DFT results

Task: estimate the PBEsol result for RbKCdO₂ [I4mm, no. 107] (+3% biaxial strain in the (001) plane, other dimensions held).
Answer: theoretical E_g^dir 1.631 eV

Q: What does N12-SX give for NaHg₂GaS₄ [I4̄2m, no. 121]?
A: The theoretical E_g^dir is 1.794 eV.

Q: What does PBEsol give for Ba2Sr2Se3Te [I4/mmm]?
A: The theoretical E_g^dir is 1.651 eV.

Task: estimate the HSE06 result for MgIn₂ZrN₄ [Pmm2, no. 25].
Answer: theoretical E_g^dir 1.786 eV

Task: estimate the HSE06 result for LiLu₂NbO₆ [P2₁/c, no. 14].
Answer: theoretical E_g^dir 5.236 eV

Task: estimate the r²SCANh result for Sr2Pb4O4BrCl3 [P1] (-2% biaxial strain in the (001) plane).
Answer: theoretical E_g^dir 3.343 eV

Q: What does r²SCAN+D3(BJ) give for C₂H₆Cl₅SeTa [Cmc2₁, no. 36]?
A: The theoretical E_g^dir is 2.509 eV.

Q: What does vdW-DF-cx give for Pb₂YNbO₆ [C2/m, no. 12] (on the lattice of Pb2LaNbO6)?
A: The theoretical E_g^dir is 2.478 eV.